Within r²SCAN+D3(BJ), Cu2MoCl6 (space group R-3) is found to have an electronic density of states near the Fermi level (within about 0.2 eV) of 0.489 states/eV per atom, a spin polarization near E_F of 99.95 % and a largest single-site spin moment (m_max) of 2.035 μ_B.
Within DFT-r2SCAN, the (100) surface of rutile VO2 (space group P42/mnm) (9.1 Å film) is found to have a net magnetization of 0.33 μ_B/atom.
The (100) facet of Nb3N (space group Pnma) (film thickness 13.7 Å) was studied in BEEF-vdW, where its electronic density of states near the Fermi level (within about 0.2 eV) equals 0.645 states/eV per atom.
Within BEEF-vdW, SrPt3Ga4 (space group P4/mmm) is found to have an electronic density of states near the Fermi level (within about 0.4 eV) of 0.454 states/eV per atom, a polycrystalline shear modulus in the Voigt-Reuss-Hill approximation of 20.20 GPa, a VRH Young's modulus of 56.15 GPa, an elastic stiffness c11 of 119.4 GPa, an elastic stiffness c12 of 57.36 GPa and an elastic stiffness c13 of 75.33 GPa.
Within WC, CaMg2AsP (space group Cmmm) (remark: doubtful) is found to have a conduction-band effective mass of 0.30 m_e.
Neutral interstitial Ca (Ca_i) in CaGeO3 (calcium metagermanate) (space group C2/c) (40-atom supercell) was studied in GW (G₀W₀@PBE), where its computed widest gap in the density of states around E_F equals 4.426 eV and its computed electronic gap between occupied and empty levels equals 4.426 eV.
Within optPBE-vdW, the (110) facet of CaLaNiCu (space group Amm2) (film thickness 8.5 Å) is found to have a WF of 3.15 eV.
Cs2PbF2Cl2 (space group I4/mmm) was studied in PET-MAD-S 1.6 (machine-learned potential) (remark: without LO-TO splitting), where its highest optical phonon frequency at Γ equals 192 cm^-1.
The (0001) surface of ScTi3In3 (space group P63/m) (11.7 Å film) was studied in MACE-MPA-0 (machine-learned potential), where its γ_surf equals 1.04 J/m².
A neutral In vacancy in YInAl2N4 (space group I-4) (40-atom cell) was studied in sX-LDA (remark: doubtful), where its computed widest gap in the density of states around E_F equals 0.696 eV.
Within DFT-PBEsol, Sr replacing La (Sr_La) in Ba2LaRuO6 (space group P-1) (1-in-4 replacement) (remark: not the ground state) is found to have a ΔE_sub of 2.47 eV.
The (001) facet of BaAu2SiSe4 (space group I222) (film thickness 12.4 Å) was studied in DFT-HSE06, where its ionisation energy equals 5.66 eV.
Within vdW-DF, the (101) facet of TaCo4Al5 (space group P4/mmm) (film thickness 8.3 Å) is found to have a WF of 3.85 eV.
Within DFT-r2SCAN, the (001) surface of Mg5TiIr6 (space group Immm) (19.5 Å film) is found to have a γ_surf of 1.84 J/m².
Within MACE-MPA-0 (machine-learned potential), the (100) facet of W2CoPt (space group I4/mmm) (film thickness 7.5 Å) is found to have a γ_surf of 2.78 J/m².
The (010) facet of SrMg5In6 (space group Cmmm) (film thickness 14.2 Å) was studied in DFT-r2SCAN, where its γ_surf equals 0.71 J/m².